Calculated properties

Formula; Method; Remark; ΔE_f [eV atom⁻¹]
CsCl-type CdLu; DFT-HSE06; doubtful: it includes the strain energy of another functional's geometry; -0.34